Simulation summary

r²SCAN+rVV10 predicts that the (100) surface of Ba2LaAlTe5 [Cmc21] (ending in half a plane of Ba2LaAlTe5 over Ba2LaAlTe5) has a displacement of surface aluminum atoms away from the middle of the slab of -0.57 Å, a displacement of surface barium atoms away from the middle of the slab of -0.19 Å and a displacement of surface lanthanum atoms away from the middle of the slab of -0.28 Å.

r²SCAN+rVV10 predicts that a (10-14) slab of rhombohedral antimony triiodide [R-3] (outermost layer half a layer of I, subsurface SbI2) has a displacement of surface iodine atoms away from the middle of the slab of 0.03 Å.